First-principles data

| Compound | Symmetry | System | measured | Method | Formation energy [eV/atom] |
|---|---|---|---|---|---|
| HgTh6Te5 | #123 | - | - | r2SCAN+rVV10 | -1.08 |
| MgHf2InB4 | #25 | - | - | r2SCAN | -0.63 |
| Ca4Ag4Bi2O9 | #147 | spin-restricted | - | r2SCAN | -1.69 |
| AlWO4 | C2/m | - | - | r2SCAN | -2.71 |
| wurtzite-derived MgGeN2 | - | - | - | r2SCAN+rVV10 | -0.79 |
| ZnGa2GeP4 | #82 | - | - | r2SCAN | -0.40 |
| Sc5W2AlB8C2 | #187 | - | - | r2SCAN+rVV10 | -0.74 |
| YRu2Si2 | #139 | - | - | r2SCAN | -0.97 |
| Hf4Os3Zn | #123 | - | - | r2SCAN | -0.65 |
| Tl3Sr2YO8 | Pmc21 | - | - | r2SCAN | -2.02 |
| YNi2Si2 | Pbcm | - | - | r2SCAN | -0.66 |
| Mg2ZrIr2 | #92 | - | - | r2SCAN | -0.39 |
| olivine-type Cd2GeO4 | #62 | - | - | r2SCAN | -1.57 |
| Al2CO | #33 | - | - | r2SCAN+rVV10 | -1.45 |
| ZrNb3V8B8C4 | #65 | - | - | r2SCAN | -0.80 |
| YPa2C3 | #141 | - | - | r2SCAN | -0.56 |
| LaOBr | P4/nmm | - | - | r2SCAN+rVV10 | -3.33 |
| Zn8TeSe2S5 | #82 | - | - | r2SCAN | -0.87 |
| VW4B3 | #63 | - | - | r2SCAN | -0.42 |
| Hf6NiGe2 | #189 | - | - | r2SCAN | -0.56 |
| Ti2Si | P6222 | - | - | r2SCAN | -0.69 |
| Ca2HfSnO6 | P21/c | - | - | r2SCAN | -3.08 |
| W2C | #60 | - | W2C (phase not stated): formation enthalpy = -6.3 kcal/mol, or -0.0911 eV/atom (298 K, combustion calorimetry) | r2SCAN | -0.01 |
| LuScO3 | #161 | - | - | r2SCAN | -3.82 |
| Ti3P-type Ta3Si | - | - | formation enthalpy = -36.9 kcal/mol (298 K) | r2SCAN | -0.48 |
| Ti4Ta9V5Ge6C12 | #156 | - | - | r2SCAN | -0.67 |
| MoAl3 | #71 | - | - | r2SCAN | -0.31 |
| Zr3BeB5 | #189 | - | - | r2SCAN | -0.92 |
| YHfZr7Al3 | #11 | - | - | r2SCAN | -0.24 |
| eta-Mn3N2 | #139 | - | formation enthalpy = -204.2 kJ/mol (tetragonal) | r2SCAN+rVV10 | -0.64 |
| YMg2N2 | #164 | - | - | vdW-DF-cx | -0.92 |
| HfTa3Ni3Al5 | #8 | - | - | r2SCAN | -0.49 |